DFT results

r2SCAN+rVV10 predicts that Sr2SnGeN (P2_1/m) has a 5s orbital population per Sn atom (occupied states) of 1.6, an occupied Sn 5s band center relative to the Fermi level of -7.32 eV, a 5p orbital population per Sn atom (occupied states) of 3.3, an occupied Sn 5p band center relative to the Fermi level of -2.31 eV, a 4s orbital population per Ge atom (occupied states) of 1.3 and an occupied Ge 4s band center relative to the Fermi level of -9.06 eV.
r2SCAN+rVV10 gives RbInGeTe3 (Cmcm) a 4p orbital population per Rb atom (occupied states) of 6.0, an occupied Rb 4p band center relative to the valence band maximum of -11.63 eV, a 5s orbital population per In atom (occupied states) of 1.1, an occupied In 5s band center relative to the valence band maximum of -6.29 eV, a 5p orbital population per In atom (occupied states) of 1.8 and a 4s orbital population per Ge atom (occupied states) of 1.9.
r2SCAN predicts that Ba4AgTi3O12 (Im-3m) has a 4d orbital population per Ag atom (occupied states) of 8.9, an occupied Ag 4d band center relative to the Fermi level of -4.99 eV, a 5p orbital population per Ba atom (occupied states) of 5.9, an occupied Ba 5p band center relative to the Fermi level of -10.19 eV, a 3d orbital population per Ti atom (occupied states) of 2.0 and an occupied Ti 3d band center relative to the Fermi level of -2.96 eV.
r2SCAN predicts that InIrO4 (I4_1md) has a 2p orbital population per O atom (occupied states) of 4.8 and an occupied O 2p band center relative to the Fermi level of -3.81 eV.
r2SCAN+rVV10 predicts that C16H20Cl2FeMnN6O2 (P-1) has a 3p orbital population per Cl atom (occupied states) of 5.7 and an occupied Cl 3p band center relative to the valence band maximum of -2.68 eV.
r2SCAN+U gives SnW3(PO4)6 (P1) a 5s orbital population per Sn atom (occupied states) of 0.6, an occupied Sn 5s band center relative to the valence band maximum of -10.48 eV, a 5p orbital population per Sn atom (occupied states) of 0.9, an occupied Sn 5p band center relative to the valence band maximum of -7.74 eV, a 5d orbital population per W atom (occupied states) of 3.3 and an occupied W 5d band center relative to the valence band maximum of -5.27 eV.
r2SCAN gives Ag3ZnIn (P-1) a 4d orbital population per Ag atom (occupied states) of 9.8, an occupied Ag 4d band center relative to the Fermi level of -5.26 eV, a 3d orbital population per Zn atom (occupied states) of 10, an occupied Zn 3d band center relative to the Fermi level of -7.87 eV, a 5s orbital population per In atom (occupied states) of 1.4 and an occupied In 5s band center relative to the Fermi level of -6.00 eV.
r2SCAN gives Zr2CP (R-3m) a 4d orbital population per Zr atom (occupied states) of 2.9, a 2p orbital population per C atom (occupied states) of 3.3, an occupied C 2p band center relative to the Fermi level of -3.22 eV, a 3p orbital population per P atom (occupied states) of 3.8 and an occupied P 3p band center relative to the Fermi level of -3.58 eV.
r2SCAN gives AgGaGe2O6 (C2/c) a 4s orbital population per Ge atom (occupied states) of 0.5, an occupied Ge 4s band center relative to the valence band maximum of -8.93 eV, a 4p orbital population per Ge atom (occupied states) of 1.0, an occupied Ge 4p band center relative to the valence band maximum of -5.54 eV, a 2p orbital population per O atom (occupied states) of 5.0 and an occupied O 2p band center relative to the valence band maximum of -3.81 eV.
r2SCAN+rVV10 gives WMoSe3S (P-6m2) a 5d orbital population per W atom (occupied states) of 4.9, an occupied W 5d band center relative to the valence band maximum of -3.56 eV, a 4d orbital population per Mo atom (occupied states) of 5.2, an occupied Mo 4d band center relative to the valence band maximum of -2.99 eV, a 4p orbital population per Se atom (occupied states) of 4.2 and an occupied Se 4p band center relative to the valence band maximum of -3.56 eV.
r2SCAN gives LaYNi2Si2 (P-3m1) a 3d orbital population per Ni atom (occupied states) of 8.9, an occupied Ni 3d band center relative to the Fermi level of -1.91 eV, a 3p orbital population per Si atom (occupied states) of 3.2 and an occupied Si 3p band center relative to the Fermi level of -2.50 eV.
r2SCAN+rVV10 predicts that C11H16ClN5O2 (Cc) has a 2p orbital population per N atom (occupied states) of 3.5, an occupied N 2p band center relative to the valence band maximum of -4.16 eV, a 3p orbital population per Cl atom (occupied states) of 5.1 and an occupied Cl 3p band center relative to the valence band maximum of -3.35 eV.
r2SCAN predicts that Mg4NiBi (Immm) has a 3d orbital population per Ni atom (occupied states) of 9.1, an occupied Ni 3d band center relative to the Fermi level of -2.00 eV, a 6s orbital population per Bi atom (occupied states) of 1.9, an occupied Bi 6s band center relative to the Fermi level of -11.55 eV, a 6p orbital population per Bi atom (occupied states) of 4.7 and an occupied Bi 6p band center relative to the Fermi level of -3.22 eV.
r2SCAN gives Pd5Au2Zn (I4/mmm) a 4d orbital population per Pd atom (occupied states) of 9.4, an occupied Pd 4d band center relative to the Fermi level of -2.34 eV, a 5d orbital population per Au atom (occupied states) of 9.7, an occupied Au 5d band center relative to the Fermi level of -4.23 eV, a 3d orbital population per Zn atom (occupied states) of 10 and an occupied Zn 3d band center relative to the Fermi level of -7.17 eV.
r2SCAN gives Ce2TaIr4Si3 (P-4m2) a 5d orbital population per Ir atom (occupied states) of 8.0, an occupied Ir 5d band center relative to the Fermi level of -3.51 eV, a 3p orbital population per Si atom (occupied states) of 2.8 and an occupied Si 3p band center relative to the Fermi level of -4.02 eV.
r2SCAN predicts that Sr2AuIn7 (P4mm) has a 5d orbital population per Au atom (occupied states) of 9.6, an occupied Au 5d band center relative to the Fermi level of -4.91 eV, a 5s orbital population per In atom (occupied states) of 1.2, an occupied In 5s band center relative to the Fermi level of -5.69 eV, a 5p orbital population per In atom (occupied states) of 2.3 and an occupied In 5p band center relative to the Fermi level of -2.99 eV.
r2SCAN gives Y6Ru2Ga (Immm) a 4p orbital population per Ga atom (occupied states) of 2.6 and an occupied Ga 4p band center relative to the Fermi level of -1.68 eV.
r2SCAN+U gives AgCoRuF6 (P-31c) a 2p orbital population per F atom (occupied states) of 5.6 and an occupied F 2p band center relative to the valence band maximum of -5.59 eV.
r2SCAN gives Sr2Cu4GaSi3 (P-4m2) a 3p orbital population per Si atom (occupied states) of 3.5 and an occupied Si 3p band center relative to the Fermi level of -2.74 eV.
r2SCAN gives La2Pd3InAl4 (P-4m2) a 5s orbital population per In atom (occupied states) of 1.0, an occupied In 5s band center relative to the Fermi level of -6.36 eV, a 5p orbital population per In atom (occupied states) of 2.2, an occupied In 5p band center relative to the Fermi level of -3.04 eV, a 3p orbital population per Al atom (occupied states) of 2.1 and an occupied Al 3p band center relative to the Fermi level of -2.53 eV.
r2SCAN gives Sr5RhAg (P2_1/m) a 4d orbital population per Rh atom (occupied states) of 9.1, an occupied Rh 4d band center relative to the Fermi level of -1.50 eV, a 4d orbital population per Ag atom (occupied states) of 9.9 and an occupied Ag 4d band center relative to the Fermi level of -5.00 eV.
r2SCAN predicts that Rb2K2V2O7 (C2/m) has a 4p orbital population per Rb atom (occupied states) of 6.0, an occupied Rb 4p band center relative to the valence band maximum of -8.74 eV, a 3p orbital population per K atom (occupied states) of 6.0, an occupied K 3p band center relative to the valence band maximum of -11.45 eV, a 3d orbital population per V atom (occupied states) of 3.0 and an occupied V 3d band center relative to the valence band maximum of -2.58 eV.
r2SCAN gives GdYb3V4O16 (C222) a 4f orbital population per Yb atom (occupied states) of 13, an occupied Yb 4f band center relative to the valence band maximum of -1.31 eV, a 3d orbital population per V atom (occupied states) of 2.9, an occupied V 3d band center relative to the valence band maximum of -3.25 eV, a 2p orbital population per O atom (occupied states) of 4.8 and an occupied O 2p band center relative to the valence band maximum of -2.19 eV.
r2SCAN+rVV10 predicts that K2Sb2Te3S (P1) has a 3p orbital population per K atom (occupied states) of 6.0, an occupied K 3p band center relative to the valence band maximum of -13.61 eV, a 5s orbital population per Sb atom (occupied states) of 1.8, an occupied Sb 5s band center relative to the valence band maximum of -8.58 eV, a 5p orbital population per Sb atom (occupied states) of 2.7 and a 5s orbital population per Te atom (occupied states) of 1.8.
r2SCAN predicts that Ti3IrN (Cmcm) has a 3d orbital population per Ti atom (occupied states) of 2.7, an occupied Ti 3d band center relative to the Fermi level of -2.33 eV, a 5d orbital population per Ir atom (occupied states) of 7.9, an occupied Ir 5d band center relative to the Fermi level of -3.43 eV, a 2p orbital population per N atom (occupied states) of 4.2 and an occupied N 2p band center relative to the Fermi level of -5.27 eV.
r2SCAN predicts that Ti4Ru5Sn (P4/mmm) has a 3d orbital population per Ti atom (occupied states) of 2.7, an occupied Ti 3d band center relative to the Fermi level of -2.77 eV, a 4d orbital population per Ru atom (occupied states) of 7.4, an occupied Ru 4d band center relative to the Fermi level of -2.99 eV, a 5s orbital population per Sn atom (occupied states) of 1.2 and an occupied Sn 5s band center relative to the Fermi level of -9.31 eV.
r2SCAN predicts that BaAu3 (Pmmm) has a 5p orbital population per Ba atom (occupied states) of 6.0, an occupied Ba 5p band center relative to the Fermi level of -13.91 eV, a 5d orbital population per Au atom (occupied states) of 9.8 and an occupied Au 5d band center relative to the Fermi level of -4.27 eV.
r2SCAN predicts that LaCuZnAl2 (Imm2) has a 3d orbital population per Zn atom (occupied states) of 9.9, an occupied Zn 3d band center relative to the Fermi level of -7.20 eV, a 3p orbital population per Al atom (occupied states) of 2.5 and an occupied Al 3p band center relative to the Fermi level of -2.62 eV.
r2SCAN predicts that RbCoHfS3 (P2_1/m) has a 4p orbital population per Rb atom (occupied states) of 6.0, an occupied Rb 4p band center relative to the valence band maximum of -11.78 eV, a 3d orbital population per Co atom (occupied states) of 7.7, an occupied Co 3d band center relative to the valence band maximum of -2.20 eV, a 5d orbital population per Hf atom (occupied states) of 2.7 and a 3p orbital population per S atom (occupied states) of 4.8.
r2SCAN gives TiCoOsAl (F-43m) a 3p orbital population per Al atom (occupied states) of 2.4 and an occupied Al 3p band center relative to the valence band maximum of -3.84 eV.
r2SCAN+rVV10 gives FrAuI2Cl (I4/mmm) a 5d orbital population per Au atom (occupied states) of 9.4, an occupied Au 5d band center relative to the valence band maximum of -3.55 eV, a 5p orbital population per I atom (occupied states) of 5.3, an occupied I 5p band center relative to the valence band maximum of -1.87 eV, a 3p orbital population per Cl atom (occupied states) of 5.5 and an occupied Cl 3p band center relative to the valence band maximum of -2.54 eV.
r2SCAN gives Na2AcOsO6 (P2_1/c) a 6d orbital population per Ac atom (occupied states) of 1.1, an occupied Ac 6d band center relative to the Fermi level of -3.96 eV, a 5f orbital population per Ac atom (occupied states) of 0.5, an occupied Ac 5f band center relative to the Fermi level of -3.34 eV, a 5d orbital population per Os atom (occupied states) of 4.8 and an occupied Os 5d band center relative to the Fermi level of -6.34 eV.